Computed values

| Compound | Symmetry | Case | Theory | Remark | Result |
|---|---|---|---|---|---|
| Nb3Al | Pm-3n, no. 223 | freestanding NW (wire axis ∥ [110], D = 0.86 nm), 24-atom Al6Nb18 repeat unit | RPBE on rescaled r2SCAN geometries | functionals differ widely on its moments | electronic density of states at the Fermi energy, N(E_F) 0.985 states/(eV atom) |
| OsAl | Pm-3m | free-standing 0.45 nm thick (100) film, 3 atomic layers, both faces Al-terminated | RPBE on rescaled r2SCAN geometries | the relaxation wasn't fully converged | electronic density of states at the Fermi energy, N(E_F) 0.492 states/(eV atom) |
| TaN | P-6m2, no. 187 | suspended (0001)-oriented film, 3.03 nm in thickness,, 21-layer slab, Ta-terminated on both sides | PBEsol on rescaled r2SCAN geometries | functionals differ widely on its moments | electronic density of states at the Fermi energy, N(E_F) 0.158 states/(eV atom) |
| Al3Sc | Pm-3m | free-standing 1.3 nm thick (110) film, 9 atomic layers, both faces Al-terminated, with 4.2 H atoms/nm² adsorbed in an ordered layer on the top face | PBEsol on rescaled r2SCAN geometries | - | N(E_F) per atom of the conductor 0.422 states/(eV atom) |
| Pt2Si | I4/mmm | free-standing 0.33 nm thick (101) film, 3 atomic layers, both faces Pt-terminated and cut 0.82 Å above the next Si layer | RPBE on rescaled r2SCAN geometries | - | electronic density of states at the Fermi energy, N(E_F) 0.463 states/(eV atom) |
| Cu2Al3 | P-3m1, no. 164 | suspended (11-20)-oriented film, 1.43 nm in thickness,, number of atomic layers N = 7 | PBEsol on rescaled r2SCAN geometries | - | electronic density of states at the Fermi energy, N(E_F) 0.257 states/(eV atom) |
| Al3Hf | I4/mmm, no. 139 | suspended (001)-oriented film, 2.88 nm in thickness,, Al3Ti-type (D022), 13 atomic planes, Al-terminated top and bottom | PBEsol on rescaled r2SCAN geometries | - | electronic density of states at the Fermi energy, N(E_F) 0.347 states/(eV atom) |
| AuAl2 | Fm-3m | free-standing 0.48 nm diameter [100] nanowire, 6 atoms per repeat, as Al4Au2 | PBEsol + non-self-consistent spin-orbit coupling on rescaled r2SCAN geometries | - | smeared DOS at E_F (Fermi level inside the gap) 0.243 states/(eV atom) |
| Nb | Im-3m, no. 229 | suspended (110)-oriented film, 3.99 nm in thickness,, number of atomic layers N = 17 | r2SCAN | a lower magnetic state may have been missed | electronic density of states at the Fermi energy, N(E_F) 1.37 states/(eV atom) |
| NiSi2 | Fm-3m, no. 225 | randomly distributed Al_Si substitutional defects, defect-to-lattice-site ratio 12.1:100, corresponding to 18% of the silicon positions | r2SCAN on PBEsol geometries | - | electronic density of states at the Fermi energy, N(E_F) 0.14 states/(eV atom) |
| Pd2Al3 | P-3m1, no. 164 | freestanding NW (wire axis ∥ [0001], D = 1.25 nm), 40-atom Al24Pd16 repeat unit | PBEsol + non-self-consistent spin-orbit coupling on rescaled r2SCAN geometries | - | electronic density of states at the Fermi energy, N(E_F) 0.369 states/(eV atom) |
| CuAl2 | I4/mcm, no. 140 | randomly distributed Ga_Al substitutional defects, defect-to-lattice-site ratio 6.2:100, corresponding to 9% of the aluminum positions | r2SCAN on PBEsol geometries | - | electronic density of states at the Fermi energy, N(E_F) 0.31 states/(eV atom) |